| Crystal | Space group | Functional | Quadrupole coupling of ⁷Li [MHz] |
|---|---|---|---|
| hexagonal Br3CLi7 | P6/mmm, no. 191 | r2SCAN+rVV10 | 0.625 |